DFT results

Task: estimate the PBEsol result for Si: the Si(001) surface with 1 B, 2 Cl and 2 H added, structure 41d41e.
Answer: total energy change from the initial state -0.04 eV